Calculated properties

the cubic TiAuZn₂ (110) surface (space group No. 225) (d_slab = 6.6 Å) was studied in PBEsol, where its calculated VBM–CBM gap equals 0.00 eV.
MgCd3Te4 (space group P-43m) was studied in HSE06, where its calculated VBM–CBM gap equals 1.94 eV.